* the aqueous cleavage of the Si-Si bond of SiF3-SiH2OH (a cluster model of silicon) by HF2⁻, 3 further explicit waters, etchant at 1 mol/L, associative path: PBE0-D3(BJ)/SMD//B3LYP-D4 (remark: this method missed its lab check; the change with temperature is unreliable) log₁₀(k_TST/s⁻¹) per bond (80 °C, [etchant] = 1 M) 2.5